Simulation summary

| crystal | symmetry | system | theory | remark | result |
|---|---|---|---|---|---|
| 4H-carborundum | - | Si on the C site neighboring O in an interstitial position, 4H polytype, charge +1, spin 1/2, on the quasi-cubic site of C, about C1 symmetry, nucleus: Si with 3 C at 1.85 to 1.90 Å, 1 O at 1.96 Å and 1 Si at 2.28 Å, 2.28 Å from the atom with the most spin | DD-PBE0 on HSE06 geometries | this charge is never the stable one | spin density integrated over the atom's Voronoi cell 0.172 electrons |
| polar orthorhombic hafnium dioxide | Pca2₁ | W replacing Hf, charge -2, spin 1, about C1 symmetry, nucleus: Hf with 7 O at 2.04 to 2.30 Å and 1 W at 2.88 Å, 2.88 Å from the atom with the most spin | hybrid DFT (HSE06) | this charge is never the stable one; the electron may be partly the host's own | spin density integrated over the atom's Voronoi cell -0.045 electrons; site-projected net spin of s character (PAW sphere) -0.001 electrons; l = 1 component of the spin population in the atom's PAW sphere -0.001 electrons; d-orbital spin population in the atom's PAW sphere -0.036 electrons |
| diamond cubic Si | Fd-3m | As on Si's site next to Se on Si's site, charge 0, spin 1/2, about C3v symmetry, nucleus: Si with 4 Si at 2.34 to 2.36 Å, 5.8 Å from the atom with the most spin, mean of 3 alike | PBEsol on HSE06 geometries | probably depends on the cell's size | spin density integrated over the atom's Voronoi cell 0.005 electrons |
| hafnium zirconate (HfZrO₄) | Pc | S replacing O, polar orthorhombic phase, Hf and Zr in alternate (001) planes, charge -1, spin 1/2, on the O site with 1 Hf and 2 Zr at a mean 2.11 Å, about C1 symmetry, nucleus: Zr with 7 O at 2.01 to 2.34 Å, 3.83 Å from the atom with the most spin | PBEsol on HSE06 geometries | - | spin density integrated over the atom's Voronoi cell 0.037 electrons |